At the hybrid DFT (HSE06) level, carbon on the oxygen site complexed with yttrium on the hafnium site (C_O–Y_Hf) in HfO2 in Pca2_1 (charge 0, spin 1/2, on the O site with 4 Hf at a mean 2.18 Å, about C1 symmetry, nucleus: Hf with 7 O at 1.99 to 2.26 Å, 4.54 Å from the atom with the most spin) (remark: the electron may be partly the host's own; the isotropic part lacks core polarization) shows a Hf-177 isotropic HFCC of 10.0 MHz and a dipolar ¹⁷⁷Hf hyperfine coupling constant T (A∥ = a_iso + 2T) of 0.88 MHz.